Calculated properties

* the gas-phase protolysis ScBr3 + PH3 → Sc(PH2)Br2 + HBr: ωB97M-V//ωB97X-D3(BJ) (remark: this method missed its lab check on transition metals' reaction enthalpies) reaction enthalpy ΔH<sub>r</sub> (298 K) 155.9 kJ/mol, ΔG<sub>rxn</sub> (100 °C, 1 bar) 147.2 kJ/mol, ΔG<sub>rxn</sub> (200 °C, 1 bar) 144.7 kJ/mol, ΔG<sub>rxn</sub> (300 °C, 1 bar) 141.9 kJ/mol, ΔG<sub>rxn</sub> (400 °C, 1 bar) 139.1 kJ/mol
* gas-phase oxidative addition RhCp(CO) + HF → RhHCpF(CO): ωB97M-V//ωB97X-D3(BJ) (remark: this method missed its lab check on transition metals' reaction enthalpies) reaction enthalpy ΔH<sub>r</sub> (298 K) -66.4 kJ/mol, ΔG<sub>rxn</sub> (100 °C, 1 bar) -12.1 kJ/mol, ΔG<sub>rxn</sub> (200 °C, 1 bar) 2.7 kJ/mol, ΔG<sub>rxn</sub> (300 °C, 1 bar) 17.5 kJ/mol, ΔG<sub>rxn</sub> (400 °C, 1 bar) 32.3 kJ/mol
* gas-phase protonolysis Hf(N(CH<sub>3</sub>)<sub>2</sub>)4 + CH<sub>3</sub>OH → Hf(N(CH<sub>3</sub>)<sub>2</sub>)3(CH<sub>3</sub>O) + HN(CH<sub>3</sub>)<sub>2</sub>: r2SCAN-D4//ωB97X-D3(BJ) (remark: the same calculation in ωB97M-V missed its lab check on transition metals' reaction enthalpies) reaction enthalpy ΔH<sub>r</sub> (298 K) -73.2 kJ/mol
* vapor-phase ligand metathesis of ReCl<sub>5</sub> with Zn(C<sub>2</sub>H<sub>5</sub>)<sub>2</sub> giving Re(C<sub>2</sub>H<sub>5</sub>)Cl<sub>4</sub> and Zn(C<sub>2</sub>H<sub>5</sub>)Cl: CCSD(T)//ωB97X-D3(BJ) (ωB97X-V for some structures) (remark: not checked against measurements; strong spin-orbit coupling is left out) reaction enthalpy ΔH<sub>r</sub> (298 K) -122.0 kJ/mol
* SiHCl<sub>2</sub>OCH<sub>3</sub> + CH<sub>3</sub>OH → SiHCl(OCH<sub>3</sub>)<sub>2</sub> + HCl (gas-phase protonolysis): ωB97M-V//ωB97X-D3(BJ) reaction enthalpy ΔH<sub>r</sub> (298 K) -17.8 kJ/mol, ΔG<sub>rxn</sub> (100 °C, 1 bar) -12.8 kJ/mol, ΔG<sub>rxn</sub> (200 °C, 1 bar) -11.0 kJ/mol, ΔG<sub>rxn</sub> (300 °C, 1 bar) -9.2 kJ/mol, ΔG<sub>rxn</sub> (400 °C, 1 bar) -7.4 kJ/mol
* gas-phase reaction AlHCl<sub>2</sub> + AlH<sub>3</sub> ⟶ 2 AlH<sub>2</sub>Cl: CCSD(T)//ωB97X-D3(BJ) (remark: not checked against measurements) reaction enthalpy ΔH<sub>r</sub> (298 K) -6.0 kJ/mol
* the gas-phase ligand exchange PtF6 + SiH2Cl2 → PtClF5 + SiH2ClF: CCSD(T)//ωB97X-D3(BJ) (remark: not checked against measurements; strong spin-orbit coupling is left out) reaction enthalpy ΔH<sub>r</sub> (298 K) -129.2 kJ/mol
* the gas-phase insertion TaH3Cp2 + GeH2 → TaH2(GeH3)Cp2: PW6B95-D3(BJ)//ωB97X-D3(BJ) (remark: the same calculation in ωB97M-V missed its lab check on transition metals' reaction enthalpies) reaction enthalpy ΔH<sub>r</sub> (298 K) -213.6 kJ/mol